According to DFT-PBE, SnGaFe₆ [P4/mmm] (under 10 GPa pressure) has a density of states within about 0.2 eV of the Fermi level of 0.519 states/eV per atom, a spin polarisation near the Fermi level of -61.93 % and a largest spin moment on one atom of 2.314 μB. According to MACE-MPA-0 (machine-learned potential), alpha-FeBiO₃ (under uniaxial strain of +1% in the [0001] direction) (remark: not the ground state) has an energy relative to the unstrained cell of 0.478 meV/atom and a uniaxial stress, positive in tension of 1.169 GPa. At the DFT-PBEsol level, InZnScC₂ [P-4m2] (remark: doubtful: the gap is so narrow that the bands may be inverted) shows an electron effective mass of 0.20 m_e. At the DFT-PBE level, alpha-MnSO₄ (ε_biax = +1.5% in the (100) plane, all other strains zero) shows an electron effective mass of 2.03 m_e. At the DFT-PBE level, Sc6InN7 [R-3m] (+4.5% biaxial strain in the (0001) plane) shows a calculated smallest direct gap of 1.196 eV. At the DFT-PBEsol level, GaZnMg [I-4m2] shows a formation energy of 0.19 eV/atom. At the HSE06@PBE level, lead-tin yellow type I (SnPb₂O₄) [P4₂/mbc] (under 6 GPa pressure) shows a calculated smallest direct gap of 2.985 eV. At the DFT (r2SCAN) level, Ta₂O₅ [Cmmm] ((100) plane strained biaxially by +0.5%) shows a hole mass (harmonic mean over directions) of 2.158 m_e, an energy relative to the unstrained cell of 0.992 meV/atom and a mean in-plane stress, positive in tension of 2.556 GPa.